Relaxed structures from a DFT study of the reaction O-H* + O-SiCl3* → (O)2SiCl2* + HCl (later ligand exchange; following O-H* + SiCl4 → O-SiCl3* + HCl; the grafted Si is bonded to two O of the surface) on hydroxylated monoclinic HfO2(-111), with 2.3 terminal OH and 2.3 bridging OH per nm²

They can include metastable forms, forms that only their symmetry keeps from distorting, and reference structures, such as a clean host or a free molecule. Many lattices were held, and may come from another functional. Learned potentials proposed many of the starting structures, and made any amorphous part.

A slab (3 Cl, 11 H, 36 Hf, 78 O and 1 Si atoms), relaxed in r2SCAN+rVV10 with the first 45 atoms held:
129
Lattice="11.8704 0 0 -4.9449 11.0328 0 0 0 25" pbc="T T F"
H 5.751 0.775 6.004
H 0.148 4.439 6
H 6.411 8.122 6.001
O 6.536 0.742 6.556
O 0.933 4.409 6.553
O 7.196 8.091 6.554
H 7.313 2.317 6.789
H 1.708 5.995 6.787
H -3.897 9.674 6.787
O 7.827 3.063 7.194
O 2.221 6.74 7.193
O -3.384 10.418 7.194
O 10.59 0.437 7.717
O 4.985 4.115 7.717
O -0.62 7.793 7.717
O 4.18 0.523 7.891
O -1.425 4.201 7.891
O 4.84 7.878 7.891
O 1.743 1.992 8.309
Hf 9.5 2.307 8.263
O 8.008 5.67 8.308
Hf 3.895 5.984 8.263
O 2.403 9.348 8.307
Hf -1.71 9.662 8.263
Hf 6.26 0.164 8.485
O 8.253 0.694 8.528
Hf 3.756 2.563 8.468
Hf 0.655 3.841 8.484
O 2.648 4.372 8.528
Hf -1.849 6.241 8.467
Hf 6.92 7.519 8.484
O -2.957 8.05 8.527
Hf 4.416 9.918 8.467
Hf 0.508 0.409 8.787
Hf 6.774 4.087 8.787
Hf 1.168 7.764 8.787
O 5.817 2.116 9.188
O 0.213 5.793 9.187
O 6.478 9.47 9.187
O -0.556 2.245 9.378
O 5.71 5.923 9.378
O 0.104 9.6 9.378
O 8.502 3.201 9.728
O 2.897 6.879 9.728
O -2.708 10.556 9.728
O 3.696 2.755 10.432
O -1.908 6.444 10.436
O 4.359 10.12 10.434
O 6.603 0.143 10.786
O 1.006 3.821 10.782
O 7.279 7.509 10.792
O 0.209 0.293 10.94
O 6.476 3.982 10.937
O 0.864 7.66 10.94
Hf 5.492 1.978 11.289
Hf -0.117 5.658 11.298
Hf 6.15 9.334 11.291
Hf -0.268 2.274 11.537
Hf 5.998 5.963 11.539
O 4.225 0.412 11.634
O -1.381 4.084 11.609
O 4.883 7.773 11.605
Hf 0.383 9.634 11.58
O 9.624 1.678 11.666
Hf 8.512 3.49 11.75
O 4.02 5.37 11.668
Hf 2.9 7.181 11.748
O -1.593 9.033 11.675
Hf -2.691 10.844 11.754
Hf 8.356 0.12 11.977
Hf 2.756 3.805 11.967
Hf -2.832 7.458 12
O 1.776 1.783 12.358
O 8.037 5.475 12.362
O 2.41 9.164 12.358
O 7.23 1.944 12.491
O 1.633 5.635 12.487
O -3.976 9.303 12.519
O 4.557 3.027 12.822
O -1.054 6.661 12.85
O 5.203 10.355 12.844
O -0.28 2.527 13.563
O 5.994 6.242 13.571
O 0.314 9.849 13.632
O 8.793 3.489 13.896
O 3.208 7.204 13.904
O 2.421 3.686 14.044
O -2.384 10.848 13.967
O -3.125 7.356 14.114
O 3.083 11.024 14.074
Hf 1.466 1.694 14.497
Hf 7.729 5.35 14.494
Hf 2.104 9.04 14.498
O 5.593 1.419 14.738
O -0.008 5.046 14.734
Hf 7.592 1.93 14.801
Hf 4.492 3.261 14.778
Hf 1.991 5.608 14.784
O 6.248 8.763 14.759
Hf -3.675 9.304 14.754
Hf 5.126 10.574 14.808
Hf -1.089 6.805 14.861
O 0.906 7.431 14.949
O 0.227 0.103 14.981
Hf -1.271 3.437 15.032
O 6.511 3.783 14.982
Hf 4.991 7.155 15.035
Hf -0.586 10.921 15.135
O 9.66 1.561 15.405
O 4.061 5.267 15.391
O 3.264 1.758 15.498
O 9.509 5.255 15.52
O -1.573 8.923 15.637
O 3.92 9.013 15.556
O 0.424 2.709 16.076
O 6.685 6.387 16.086
O 1.152 10.081 16.059
H 0.938 3.465 16.48
H 7.205 7.08 16.547
H 1.65 10.796 16.532
O 7.305 1.378 16.73
O 1.704 4.982 16.695
O -3.717 8.706 16.717
H 8.062 1.379 17.323
H 2.46 4.957 17.288
Si -2.208 8.784 17.326
Cl -0.924 7.056 17.545
Cl -1.396 10.789 17.653
Cl -2.739 8.67 19.374

A slab (3 Cl, 11 H, 36 Hf, 78 O and 1 Si atoms), relaxed in r2SCAN+rVV10 with the first 45 atoms held:
129
Lattice="11.8704 0 0 -4.9449 11.0328 0 0 0 25" pbc="T T F"
H 5.751 0.775 6.004
H 0.148 4.439 6
H 6.411 8.122 6.001
O 6.536 0.742 6.556
O 0.933 4.409 6.553
O 7.196 8.091 6.554
H 7.313 2.317 6.789
H 1.708 5.995 6.787
H -3.897 9.674 6.787
O 7.827 3.063 7.194
O 2.221 6.74 7.193
O -3.384 10.418 7.194
O 10.59 0.437 7.717
O 4.985 4.115 7.717
O -0.62 7.793 7.717
O 4.18 0.523 7.891
O -1.425 4.201 7.891
O 4.84 7.878 7.891
O 1.743 1.992 8.309
Hf 9.5 2.307 8.263
O 8.008 5.67 8.308
Hf 3.895 5.984 8.263
O 2.403 9.348 8.307
Hf -1.71 9.662 8.263
Hf 6.26 0.164 8.485
O 8.253 0.694 8.528
Hf 3.756 2.563 8.468
Hf 0.655 3.841 8.484
O 2.648 4.372 8.528
Hf -1.849 6.241 8.467
Hf 6.92 7.519 8.484
O -2.957 8.05 8.527
Hf 4.416 9.918 8.467
Hf 0.508 0.409 8.787
Hf 6.774 4.087 8.787
Hf 1.168 7.764 8.787
O 5.817 2.116 9.188
O 0.213 5.793 9.187
O 6.478 9.47 9.187
O -0.556 2.245 9.378
O 5.71 5.923 9.378
O 0.104 9.6 9.378
O 8.502 3.201 9.728
O 2.897 6.879 9.728
O -2.708 10.556 9.728
O 3.708 2.768 10.439
O -1.897 6.463 10.428
O 4.355 10.128 10.433
O 6.615 0.166 10.804
O 1.014 3.813 10.795
O 7.278 7.522 10.777
O 0.206 0.302 10.948
O 6.47 3.972 10.946
O 0.863 7.662 10.94
Hf 5.496 1.983 11.291
Hf -0.11 5.654 11.291
Hf 6.152 9.334 11.276
O -1.386 4.088 11.55
Hf 5.995 5.971 11.529
O 4.223 0.416 11.592
Hf -0.284 2.284 11.589
O 4.875 7.766 11.574
Hf 0.387 9.647 11.579
O 9.609 1.678 11.683
Hf 8.52 3.51 11.733
O 4.027 5.346 11.698
Hf 2.9 7.165 11.749
O -1.575 9.048 11.708
Hf -2.693 10.861 11.76
Hf 8.357 0.113 11.999
Hf 2.748 3.788 11.985
Hf -2.829 7.475 11.976
O 8.036 5.506 12.314
O 2.405 9.148 12.348
O 1.761 1.789 12.378
O 1.627 5.625 12.493
O -3.975 9.317 12.507
O 7.233 1.959 12.564
O -1.056 6.644 12.836
O 5.181 10.31 12.83
O 4.539 2.929 12.867
O 6.006 6.284 13.55
O -0.297 2.581 13.61
O 0.374 9.986 13.64
O 8.861 3.572 13.821
O 3.212 7.189 13.901
O -2.358 10.86 13.963
O 2.423 3.692 14.067
O -3.111 7.388 14.078
O 3.041 10.996 14.097
Hf 7.754 5.394 14.44
Hf 1.421 1.715 14.509
Hf 2.138 9.031 14.479
Hf 7.692 2.025 14.739
Hf -3.651 9.315 14.741
Hf 4.508 3.27 14.807
O 6.508 3.831 14.805
O -0.039 5.041 14.813
Hf 1.964 5.594 14.8
Hf -1.079 6.819 14.835
O 6.279 8.724 14.764
Hf 5.136 10.51 14.784
O 0.907 7.437 14.905
O 0.238 0.083 14.972
Hf 4.999 7.133 15.038
O 5.729 1.479 15.139
O 9.705 1.433 15.155
Hf -1.388 3.444 15.191
Hf -0.566 10.951 15.164
O 4.071 5.252 15.407
O 3.27 1.744 15.477
O -2.377 5.367 15.521
O -1.565 8.967 15.643
O 3.922 8.961 15.57
O 0.392 2.694 16.125
O 6.696 6.35 16.085
O 1.144 9.982 16.093
O 8.599 3.033 16.432
H 0.903 3.435 16.538
H 7.218 7.051 16.532
O 1.725 5.043 16.734
O -3.703 8.692 16.707
H 8.173 3.781 16.867
H 1.075 9.532 16.941
H 2.505 5.026 17.295
Si -2.205 8.787 17.324
Cl -0.841 7.124 17.552
Cl -1.347 10.78 17.699
Cl -2.76 8.651 19.366

A slab (3 Cl, 11 H, 36 Hf, 78 O and 1 Si atoms), relaxed in r2SCAN+rVV10 with the first 45 atoms held:
129
Lattice="11.8704 0 0 -4.9449 11.0328 0 0 0 25" pbc="T T F"
H 5.751 0.775 6.004
H 0.148 4.439 6
H 6.411 8.122 6.001
O 6.536 0.742 6.556
O 0.933 4.409 6.553
O 7.196 8.091 6.554
H 7.313 2.317 6.789
H 1.708 5.995 6.787
H -3.897 9.674 6.787
O 7.827 3.063 7.194
O 2.221 6.74 7.193
O -3.384 10.418 7.194
O 10.59 0.437 7.717
O 4.985 4.115 7.717
O -0.62 7.793 7.717
O 4.18 0.523 7.891
O -1.425 4.201 7.891
O 4.84 7.878 7.891
O 1.743 1.992 8.309
Hf 9.5 2.307 8.263
O 8.008 5.67 8.308
Hf 3.895 5.984 8.263
O 2.403 9.348 8.307
Hf -1.71 9.662 8.263
Hf 6.26 0.164 8.485
O 8.253 0.694 8.528
Hf 3.756 2.563 8.468
Hf 0.655 3.841 8.484
O 2.648 4.372 8.528
Hf -1.849 6.241 8.467
Hf 6.92 7.519 8.484
O -2.957 8.05 8.527
Hf 4.416 9.918 8.467
Hf 0.508 0.409 8.787
Hf 6.774 4.087 8.787
Hf 1.168 7.764 8.787
O 5.817 2.116 9.188
O 0.213 5.793 9.187
O 6.478 9.47 9.187
O -0.556 2.245 9.378
O 5.71 5.923 9.378
O 0.104 9.6 9.378
O 8.502 3.201 9.728
O 2.897 6.879 9.728
O -2.708 10.556 9.728
O 3.708 2.76 10.435
O -1.903 6.461 10.431
O 4.353 10.118 10.433
O 6.605 0.157 10.811
O 1.012 3.812 10.782
O 7.284 7.525 10.788
O 6.48 3.984 10.947
O 0.859 7.661 10.943
O 0.205 0.289 10.953
Hf 5.495 1.981 11.291
Hf -0.101 5.644 11.271
Hf 6.154 9.333 11.278
Hf 5.994 5.975 11.529
O 4.225 0.415 11.621
Hf -0.286 2.276 11.581
O -1.38 4.083 11.554
O 4.872 7.769 11.581
Hf 0.376 9.646 11.619
O 9.605 1.675 11.668
Hf 8.525 3.515 11.731
O 4.025 5.356 11.69
Hf 2.894 7.17 11.745
O -1.586 9.039 11.696
Hf -2.691 10.857 11.777
Hf 8.354 0.11 11.99
Hf 2.749 3.791 11.97
Hf -2.824 7.473 11.996
O 8.047 5.52 12.346
O 1.76 1.795 12.359
O 2.392 9.146 12.355
O 7.24 1.963 12.54
O 1.625 5.625 12.487
O -3.983 9.302 12.546
O 4.543 2.966 12.844
O -1.048 6.618 12.82
O 5.183 10.315 12.824
O 6.006 6.285 13.548
O -0.318 2.521 13.605
O 0.313 9.901 13.7
O 8.858 3.551 13.814
O 3.18 7.179 13.908
O 2.415 3.688 14.043
O -2.39 10.867 13.95
O -3.003 7.435 14.148
O 3.03 10.982 14.082
Hf 1.417 1.693 14.491
Hf 7.74 5.385 14.462
Hf 2.098 9.018 14.489
Hf 7.684 2.02 14.709
O -0.036 4.957 14.743
O 6.263 8.715 14.738
Hf 4.502 3.275 14.789
O 6.51 3.843 14.806
Hf 1.986 5.57 14.791
Hf -1.034 6.668 14.796
Hf -3.685 9.342 14.76
Hf 5.109 10.488 14.778
O 0.215 0.071 15.032
O 5.728 1.516 14.987
Hf 4.987 7.128 15.034
O 0.871 7.387 14.974
O 9.691 1.405 15.153
Hf -1.405 3.368 15.196
Hf 4.401 0.012 15.295
O 3.243 1.781 15.447
O 4.048 5.252 15.401
O -2.372 5.296 15.529
O 3.91 8.951 15.568
O -1.802 9.482 16.034
O 0.381 2.666 16.121
O 6.658 6.321 16.073
O 1.152 9.943 16.065
O 8.576 2.983 16.429
H 0.893 3.415 16.524
H 7.184 7.054 16.496
O 1.679 4.997 16.712
O 7.995 8.439 16.725
H 8.138 3.719 16.872
H 1.329 10.134 16.994
H 2.433 4.961 17.307
Si -2.447 8.765 17.353
Cl -1.166 7.139 17.62
Cl 4.631 0.625 17.75
Cl -2.58 9.654 19.141

A slab (3 Cl, 11 H, 36 Hf, 78 O and 1 Si atoms), relaxed in r2SCAN+rVV10 with the first 45 atoms held:
129
Lattice="11.8704 0 0 -4.9449 11.0328 0 0 0 25" pbc="T T F"
H 5.751 0.775 6.004
H 0.148 4.439 6
H 6.411 8.122 6.001
O 6.536 0.742 6.556
O 0.933 4.409 6.553
O 7.196 8.091 6.554
H 7.313 2.317 6.789
H 1.708 5.995 6.787
H -3.897 9.674 6.787
O 7.827 3.063 7.194
O 2.221 6.74 7.193
O -3.384 10.418 7.194
O 10.59 0.437 7.717
O 4.985 4.115 7.717
O -0.62 7.793 7.717
O 4.18 0.523 7.891
O -1.425 4.201 7.891
O 4.84 7.878 7.891
O 1.743 1.992 8.309
Hf 9.5 2.307 8.263
O 8.008 5.67 8.308
Hf 3.895 5.984 8.263
O 2.403 9.348 8.307
Hf -1.71 9.662 8.263
Hf 6.26 0.164 8.485
O 8.253 0.694 8.528
Hf 3.756 2.563 8.468
Hf 0.655 3.841 8.484
O 2.648 4.372 8.528
Hf -1.849 6.241 8.467
Hf 6.92 7.519 8.484
O -2.957 8.05 8.527
Hf 4.416 9.918 8.467
Hf 0.508 0.409 8.787
Hf 6.774 4.087 8.787
Hf 1.168 7.764 8.787
O 5.817 2.116 9.188
O 0.213 5.793 9.187
O 6.478 9.47 9.187
O -0.556 2.245 9.378
O 5.71 5.923 9.378
O 0.104 9.6 9.378
O 8.502 3.201 9.728
O 2.897 6.879 9.728
O -2.708 10.556 9.728
O 3.707 2.758 10.439
O -1.905 6.441 10.423
O 4.344 10.133 10.439
O 6.611 0.146 10.799
O 1.018 3.807 10.785
O 7.265 7.521 10.78
O 0.21 0.302 10.945
O 6.472 3.977 10.943
O 0.867 7.658 10.934
Hf 5.514 1.981 11.297
Hf -0.101 5.63 11.269
Hf 6.122 9.347 11.278
Hf 5.995 5.96 11.537
O 4.231 0.415 11.633
Hf -0.279 2.278 11.586
O -1.38 4.083 11.579
O 4.878 7.763 11.608
Hf 0.389 9.635 11.557
O 9.622 1.673 11.683
O 4.022 5.355 11.68
Hf 2.898 7.168 11.75
O -1.593 9.042 11.674
Hf -2.689 10.859 11.749
Hf 8.513 3.484 11.76
Hf -2.849 7.473 11.949
Hf 8.338 0.139 12.037
Hf 2.759 3.787 11.979
O 8.038 5.497 12.334
O 1.788 1.779 12.377
O 2.405 9.149 12.371
O 7.24 1.951 12.526
O 1.628 5.622 12.488
O -3.994 9.329 12.5
O -1.046 6.665 12.784
O 5.165 10.323 12.845
O 4.568 2.991 12.85
O -0.265 2.564 13.595
O 5.998 6.21 13.579
O 0.326 9.879 13.611
O 8.83 3.569 13.873
O 3.207 7.169 13.905
O -3.12 7.406 14.049
O -2.373 10.82 13.981
O 2.444 3.68 14.065
O 3.032 11.002 14.149
Hf 1.431 1.705 14.508
Hf 7.766 5.368 14.471
Hf 2.125 9.026 14.504
O -0.013 5.043 14.748
Hf -1.038 6.821 14.727
O 6.245 8.719 14.742
Hf -3.728 9.313 14.682
Hf 4.526 3.249 14.799
Hf 1.989 5.579 14.801
Hf 5.096 10.529 14.804
O 0.216 0.082 14.947
O 5.687 1.439 14.885
Hf 7.719 2.01 15.026
O 6.539 3.8 15.007
Hf 4.981 7.11 15.042
O 0.922 7.411 14.969
Hf -0.524 10.955 15.078
O 9.747 1.457 15.151
Hf -1.34 3.477 15.163
O 4.07 5.246 15.432
O 3.286 1.729 15.496
O -2.327 5.471 15.51
O -1.481 8.847 15.616
O 3.906 8.943 15.581
O 0.429 2.699 16.104
O 6.705 6.378 16.101
O 1.013 9.928 16.074
O 8.894 3.223 16.486
H 0.941 3.442 16.522
H 7.214 7.073 16.556
O 1.706 5.007 16.73
H 1.533 10.519 16.686
O -3.708 8.86 16.761
H 8.513 3.959 16.976
Si -2.158 8.877 17.108
Cl 7.399 1.014 17.349
H 2.483 4.983 17.295
Cl -1.542 10.698 17.866
Cl -1.456 7.377 18.262

A slab (3 Cl, 11 H, 36 Hf, 78 O and 1 Si atoms), relaxed in r2SCAN+rVV10 with the first 45 atoms held:
129
Lattice="11.8704 0 0 -4.9449 11.0328 0 0 0 25" pbc="T T F"
H 5.751 0.775 6.004
H 0.148 4.439 6
H 6.411 8.122 6.001
O 6.536 0.742 6.556
O 0.933 4.409 6.553
O 7.196 8.091 6.554
H 7.313 2.317 6.789
H 1.708 5.995 6.787
H -3.897 9.674 6.787
O 7.827 3.063 7.194
O 2.221 6.74 7.193
O -3.384 10.418 7.194
O 10.59 0.437 7.717
O 4.985 4.115 7.717
O -0.62 7.793 7.717
O 4.18 0.523 7.891
O -1.425 4.201 7.891
O 4.84 7.878 7.891
O 1.743 1.992 8.309
Hf 9.5 2.307 8.263
O 8.008 5.67 8.308
Hf 3.895 5.984 8.263
O 2.403 9.348 8.307
Hf -1.71 9.662 8.263
Hf 6.26 0.164 8.485
O 8.253 0.694 8.528
Hf 3.756 2.563 8.468
Hf 0.655 3.841 8.484
O 2.648 4.372 8.528
Hf -1.849 6.241 8.467
Hf 6.92 7.519 8.484
O -2.957 8.05 8.527
Hf 4.416 9.918 8.467
Hf 0.508 0.409 8.787
Hf 6.774 4.087 8.787
Hf 1.168 7.764 8.787
O 5.817 2.116 9.188
O 0.213 5.793 9.187
O 6.478 9.47 9.187
O -0.556 2.245 9.378
O 5.71 5.923 9.378
O 0.104 9.6 9.378
O 8.502 3.201 9.728
O 2.897 6.879 9.728
O -2.708 10.556 9.728
O 3.713 2.782 10.442
O -1.898 6.454 10.424
O 4.354 10.132 10.431
O 6.614 0.175 10.797
O 1.024 3.806 10.798
O 7.273 7.526 10.773
O 0.212 0.303 10.95
O 6.47 3.976 10.946
O 0.859 7.653 10.938
Hf 5.491 1.992 11.3
Hf -0.092 5.636 11.272
Hf 6.14 9.338 11.271
O -1.378 4.084 11.545
Hf 5.986 5.97 11.532
O 4.218 0.416 11.571
Hf -0.282 2.278 11.6
O 4.869 7.769 11.573
Hf 0.398 9.643 11.55
O 9.61 1.677 11.693
Hf 8.526 3.512 11.73
O 4.027 5.351 11.72
O -1.579 9.041 11.704
Hf 2.89 7.187 11.773
Hf -2.684 10.862 11.765
Hf 8.345 0.103 12.003
Hf 2.762 3.784 12.002
Hf -2.841 7.476 11.955
O 8.036 5.511 12.312
O 1.775 1.784 12.391
O 2.394 9.161 12.353
O 1.623 5.62 12.504
O -3.99 9.316 12.508
O 7.241 1.97 12.559
O -1.062 6.631 12.805
O 5.177 10.311 12.828
O 4.537 2.915 12.892
O -0.287 2.568 13.619
O 6.019 6.313 13.551
O 0.356 10.006 13.58
O 8.889 3.6 13.822
O 3.196 7.18 13.913
O -2.378 10.829 13.983
O 2.438 3.682 14.093
O -3.107 7.401 14.072
O 3.043 11.022 14.099
Hf 7.761 5.413 14.44
Hf 1.451 1.699 14.524
Hf 2.055 9.11 14.609
Hf 7.706 2.055 14.719
Hf -3.704 9.332 14.692
O 6.514 3.861 14.754
O -0.032 5.015 14.782
Hf 1.977 5.596 14.798
Hf -1.056 6.778 14.755
O 6.263 8.736 14.763
Hf 5.109 10.524 14.781
Hf 4.507 3.278 14.858
O 0.215 0.092 14.966
Hf 4.965 7.147 15.019
O 0.886 7.412 14.953
O 5.757 1.525 15.125
Hf -0.435 10.947 15.147
O 9.703 1.448 15.176
Hf -1.372 3.435 15.196
O 4.065 5.278 15.423
O 3.288 1.715 15.517
O -2.357 5.4 15.554
O -1.482 8.862 15.622
O 3.922 8.98 15.576
O 1.051 10.014 16.047
O 0.402 2.685 16.136
O 6.683 6.355 16.092
O 8.585 3.062 16.431
H 0.918 3.44 16.528
H 7.196 7.043 16.553
O 1.706 5.007 16.73
H 8.15 3.82 16.841
O -3.703 8.845 16.774
Si -2.154 8.862 17.114
H 2.487 4.976 17.291
Cl 5.14 3.402 17.739
H 5.336 2.143 17.908
Cl -1.57 10.656 17.957
Cl -1.429 7.328 18.218

A slab (2 Cl, 10 H, 36 Hf, 78 O and 1 Si atoms), relaxed in r2SCAN+rVV10 with the first 45 atoms held:
127
Lattice="11.8704 0 0 -4.9449 11.0328 0 0 0 25" pbc="T T F"
H 5.751 0.775 6.004
H 0.148 4.439 6
H 6.411 8.122 6.001
O 6.536 0.742 6.556
O 0.933 4.409 6.553
O 7.196 8.091 6.554
H 7.313 2.317 6.789
H 1.708 5.995 6.787
H -3.897 9.674 6.787
O 7.827 3.063 7.194
O 2.221 6.74 7.193
O -3.384 10.418 7.194
O 10.59 0.437 7.717
O 4.985 4.115 7.717
O -0.62 7.793 7.717
O 4.18 0.523 7.891
O -1.425 4.201 7.891
O 4.84 7.878 7.891
O 1.743 1.992 8.309
Hf 9.5 2.307 8.263
O 8.008 5.67 8.308
Hf 3.895 5.984 8.263
O 2.403 9.348 8.307
Hf -1.71 9.662 8.263
Hf 6.26 0.164 8.485
O 8.253 0.694 8.528
Hf 3.756 2.563 8.468
Hf 0.655 3.841 8.484
O 2.648 4.372 8.528
Hf -1.849 6.241 8.467
Hf 6.92 7.519 8.484
O -2.957 8.05 8.527
Hf 4.416 9.918 8.467
Hf 0.508 0.409 8.787
Hf 6.774 4.087 8.787
Hf 1.168 7.764 8.787
O 5.817 2.116 9.188
O 0.213 5.793 9.187
O 6.478 9.47 9.187
O -0.556 2.245 9.378
O 5.71 5.923 9.378
O 0.104 9.6 9.378
O 8.502 3.201 9.728
O 2.897 6.879 9.728
O -2.708 10.556 9.728
O 3.694 2.743 10.434
O -1.903 6.45 10.435
O 4.354 10.126 10.429
O 6.598 0.143 10.786
O 1.011 3.812 10.78
O 7.279 7.516 10.785
O 0.208 0.294 10.936
O 6.477 3.983 10.94
O 0.866 7.655 10.939
Hf 5.495 1.978 11.29
Hf -0.105 5.647 11.281
Hf 6.139 9.336 11.285
Hf -0.274 2.269 11.539
Hf 6.005 5.963 11.54
O -1.377 4.089 11.598
O 4.88 7.771 11.584
Hf 0.385 9.625 11.572
O 4.23 0.406 11.662
O 9.622 1.688 11.675
O 4.021 5.362 11.669
O -1.593 9.028 11.674
Hf 8.511 3.522 11.767
Hf 2.91 7.176 11.758
Hf -2.688 10.833 11.751
Hf 8.355 0.127 11.969
Hf 2.76 3.799 11.967
Hf -2.851 7.452 11.999
O 1.785 1.761 12.37
O 8.041 5.505 12.367
O 2.407 9.159 12.364
O 7.235 1.954 12.492
O 1.635 5.626 12.488
O -3.987 9.31 12.508
O 4.557 3.025 12.819
O -1.047 6.661 12.832
O 5.178 10.352 12.831
O -0.272 2.541 13.558
O 5.984 6.258 13.551
O 0.312 9.809 13.635
O 8.813 3.501 13.906
O 3.198 7.197 13.916
O 2.423 3.66 14.047
O -2.381 10.798 14.012
O -3.092 7.413 14.135
O 3.069 11.02 14.069
Hf 1.47 1.69 14.498
Hf 2.132 9.009 14.51
Hf 7.668 5.43 14.612
O 5.602 1.401 14.679
O 0.01 5.025 14.693
O 6.212 8.796 14.73
Hf -3.764 9.327 14.736
Hf 7.606 1.95 14.772
Hf 4.491 3.248 14.777
Hf 2.012 5.597 14.779
Hf -1.058 6.768 14.793
Hf 5.081 10.586 14.797
O 0.176 0.138 14.886
Hf -1.274 3.441 15.023
O 6.506 3.757 14.972
O 0.913 7.407 15.021
Hf 5.06 7.107 15.103
Hf -0.528 10.923 15.09
O 9.644 1.569 15.414
O 4.04 5.226 15.387
O 3.283 1.718 15.52
O -2.313 5.295 15.559
O 3.908 9.026 15.586
O -1.399 8.795 15.723
O 6.651 6.371 16.01
O 0.427 2.697 16.077
O 1.15 10.092 16.07
H 0.937 3.461 16.472
H 1.666 10.829 16.501
O 7.274 1.373 16.704
O 1.682 4.981 16.698
O -3.653 9.249 16.788
Si -2.139 8.99 17.169
H 8.038 1.372 17.289
H 2.445 4.946 17.282
Cl -1.296 10.734 17.914
Cl -1.748 7.449 18.41

A slab (2 Cl, 10 H, 36 Hf, 78 O and 1 Si atoms), relaxed in r2SCAN+rVV10 with the first 45 atoms held:
127
Lattice="11.8704 0 0 -4.9449 11.0328 0 0 0 25" pbc="T T F"
H 5.751 0.775 6.004
H 0.148 4.439 6
H 6.411 8.122 6.001
O 6.536 0.742 6.556
O 0.933 4.409 6.553
O 7.196 8.091 6.554
H 7.313 2.317 6.789
H 1.708 5.995 6.787
H -3.897 9.674 6.787
O 7.827 3.063 7.194
O 2.221 6.74 7.193
O -3.384 10.418 7.194
O 10.59 0.437 7.717
O 4.985 4.115 7.717
O -0.62 7.793 7.717
O 4.18 0.523 7.891
O -1.425 4.201 7.891
O 4.84 7.878 7.891
O 1.743 1.992 8.309
Hf 9.5 2.307 8.263
O 8.008 5.67 8.308
Hf 3.895 5.984 8.263
O 2.403 9.348 8.307
Hf -1.71 9.662 8.263
Hf 6.26 0.164 8.485
O 8.253 0.694 8.528
Hf 3.756 2.563 8.468
Hf 0.655 3.841 8.484
O 2.648 4.372 8.528
Hf -1.849 6.241 8.467
Hf 6.92 7.519 8.484
O -2.957 8.05 8.527
Hf 4.416 9.918 8.467
Hf 0.508 0.409 8.787
Hf 6.774 4.087 8.787
Hf 1.168 7.764 8.787
O 5.817 2.116 9.188
O 0.213 5.793 9.187
O 6.478 9.47 9.187
O -0.556 2.245 9.378
O 5.71 5.923 9.378
O 0.104 9.6 9.378
O 8.502 3.201 9.728
O 2.897 6.879 9.728
O -2.708 10.556 9.728
O 3.699 2.767 10.429
O -1.905 6.44 10.433
O 4.358 10.137 10.434
O 6.607 0.147 10.78
O 1.012 3.811 10.78
O 7.277 7.516 10.788
O 0.213 0.294 10.942
O 6.474 3.987 10.939
O 0.863 7.655 10.939
Hf 5.497 1.979 11.286
Hf -0.101 5.639 11.277
Hf 6.135 9.342 11.284
Hf 5.992 5.966 11.541
O 4.225 0.41 11.606
Hf -0.27 2.267 11.552
O -1.374 4.08 11.602
O 4.873 7.776 11.582
Hf 0.398 9.634 11.559
O 9.628 1.677 11.684
Hf 8.514 3.489 11.748
O 4.025 5.369 11.7
O -1.591 9.028 11.682
Hf 2.894 7.199 11.767
Hf -2.679 10.847 11.758
Hf 8.341 0.118 12.001
Hf 2.76 3.799 11.969
Hf -2.843 7.462 11.978
O 1.786 1.774 12.372
O 8.047 5.482 12.357
O 2.406 9.177 12.365
O 7.238 1.954 12.478
O 1.629 5.628 12.49
O -3.987 9.309 12.52
O 4.53 2.98 12.822
O -1.052 6.647 12.822
O 5.188 10.343 12.846
O -0.263 2.526 13.579
O 6.024 6.315 13.559
O 0.317 9.898 13.592
O 8.836 3.517 13.907
O 3.201 7.19 13.911
O -2.378 10.824 13.998
O 8.023 0.023 14.111
O 2.435 3.673 14.06
O -3.109 7.378 14.105
Hf 1.501 1.677 14.514
Hf 7.748 5.381 14.484
Hf 2.05 9.104 14.608
O 0.01 5.012 14.713
Hf -3.72 9.324 14.702
O 5.643 1.475 14.788
Hf 7.63 2.01 14.832
Hf 4.492 3.263 14.777
O 6.479 3.853 14.776
Hf 2.009 5.603 14.781
Hf -1.053 6.759 14.777
O 6.245 8.769 14.767
Hf 5.103 10.575 14.809
O 0.216 0.108 14.959
Hf 4.972 7.158 15.022
O 0.896 7.4 14.988
Hf -1.254 3.415 15.058
Hf -0.449 10.929 15.141
O 9.69 1.528 15.397
O 4.068 5.269 15.404
O 3.288 1.735 15.549
O -2.324 5.298 15.547
O -1.48 8.816 15.637
O 3.927 9.003 15.572
O 1.078 10.062 16.028
O 0.447 2.691 16.1
O 6.684 6.382 16.087
H 0.961 3.452 16.491
H 7.192 7.05 16.58
O 1.703 4.994 16.703
O 7.522 2.383 16.773
O -3.714 8.873 16.776
Si -2.163 8.853 17.123
H 2.473 4.969 17.279
H 8.11 1.947 17.395
Cl -1.535 10.635 17.94
Cl -1.503 7.293 18.232
